First-principles data

1. Ho₄Ni₁₀Ga₂₁ (space group C2/m): r2SCAN Ho 5d PDOS per atom integrated over occupied states 2.4, holmium 5d band centre (filled states only, Fermi level at zero) -3.04 eV, Ni 3d PDOS per atom integrated over occupied states 8.9, nickel 3d band centre (filled states only, Fermi level at zero) -2.18 eV, Ga 4s PDOS per atom integrated over occupied states 1.1, gallium 4s band centre (filled states only, Fermi level at zero) -6.79 eV
2. Pd2CuAg6 (space group C2/m): r2SCAN reflectivity for light of wavelength 450 nm 56 %, reflectivity for light of wavelength 550 nm 62 %, reflectivity for light of wavelength 633 nm 67 %, reflectivity for light of wavelength 650 nm 68 %
3. LiBa2Ag3Sb4 (space group P-4m2): r²SCAN+rVV10 closest Ag–Sb contact distance 2.73 angstrom, closest Li–Sb contact distance 2.84 angstrom, closest Ba–Sb contact distance 3.62 angstrom
4. Ca₃Mg₃InGa₂ (space group P6̄2m): r2SCAN closest Mg–In contact distance 2.95 angstrom, closest Mg–Ga contact distance 2.97 angstrom, closest Ca–Ga contact distance 3.17 angstrom
5. Pt5AgP (space group P4/mmm): r2SCAN plasma energy 5.41 eV, √⟨v_F²⟩ 4.93 ×10⁵ m/s, ρ_0λ product 9.26 ×10⁻¹⁶ Ω m², plasma frequency along the direction where it is lowest 5.19 eV, largest intraband plasma frequency 5.51 eV, ρλ along the most favorable axis 9.18 ×10⁻¹⁶ Ω m²
6. La₂AuSn (space group Amm2): r2SCAN mean La Bader volume 25.3 Å3, mean Au Bader volume 34.7 Å3, mean Sn Bader volume 36.3 Å3
7. CoZnGa₄ (space group Ibam): r2SCAN closest Co–Ga contact distance 2.39 angstrom, distance between nearest zinc atoms 2.54 angstrom
8. TlPdIO₆ (space group P312): r2SCAN principal component of the electric field gradient at the thallium site -12.1 ×10²¹ V/m², EFG asymmetry parameter η at the Tl site 0.00, principal component of the electric field gradient at the iodine site 5.93 ×10²¹ V/m², EFG asymmetry parameter η at the I site 0.00, abs(C_Q) for I 98.6 MHz, highest-frequency I NQR line 29.6 MHz